{"compound": "NiPt₃Si₄", "space_group": "P2₁/m", "method": "DFT (r2SCAN)", "elongation of the Wulff shape": 1.09, "Wulff shape flatness": 1.08, "Wulff area ratio A_{hkl}/A_total for the dominant form [%]": 19, "surface energy weighted by Wulff facet area fractions [J/m²]": 1.397, "energy of formation for a particle 5 nanometres in size [eV atom⁻¹]": -0.476, "equilibrium crystal shape (ECS) sphericity Ψ": 0.95}
{"compound": "NaClO4·2H2O", "space_group": "P-1", "method": "hybrid DFT (HSE06)", "calculated smallest valence-to-conduction band separation at the same k-point [eV]": 7.67}
{"compound": "Y₃AlN₂", "space_group": "P6₃/mmc", "method": "r²SCAN+rVV10", "volume [A^3/atom]": 18.3}
{"compound": "GdCuGe", "space_group": "P63/mmc", "method": "DFT (r2SCAN)", "volume [A^3/atom]": 19.6}
{"compound": "Co2Si", "space_group": "Pnma", "system": "interstitial H", "method": "DFT (r2SCAN)", "Eb of one added H atom [eV]": -0.58, "volume occupied by a single inserted H atom [Å^3]": 2.3, "H-induced change in net cell magnetic moment (one atom added) [μB]": -0.36, "drop in the cell's total magnetization with one H atom added [μB]": 0.36}
{"compound": "Ga₁₅Mo₈SbO₄₈", "space_group": "Fmm2", "method": "r²SCANh", "calculated Eg (with SOC) [eV]": 0.74, "crystal density [g/cc]": 6.05, "E_hull (compound itself excluded from the hull) [meV atom⁻¹]": 64}
{"compound": "HgSn₃SbP", "space_group": "Imm2", "method": "r²SCAN+rVV10", "volume [A^3/atom]": 31.3}
{"compound": "Mn2RuGe", "space_group": "I-4m2", "method": "DFT (r2SCAN)", "bulk modulus K [GPa]": 149}
{"compound": "Lu₂Mo₄O₁₅", "space_group": "P2₁/c", "system": "Siᵢ", "method": "the study of a defect (r²SCAN, against HSE06's band edges)", "defect formation energy at mid-gap under the most favorable growth conditions [eV]": 2.89, "midgap interstitial formation energy E_form relative to the elemental phase [eV]": -3.02}
{"compound": "(130) Zr₃IrN surface", "space_group": "Cmcm", "method": "the study of adsorption in BEEF-vdW (on RPBE's structures)", "standard deviation of the hydrogen adsorption energy over the BEEF-vdW ensemble [eV]": 0.08}
{"compound": "(10-14) μ-Nb₆Fe₇ surface", "method": "DFT (r2SCAN)", "WF [eV]": 3.93}
{"compound": "CuAlTe₂", "space_group": "I-42d", "method": "DFT (r2SCAN)", "modulus of elasticity in shear [GPa]": 27, "Young modulus [GPa]": 71}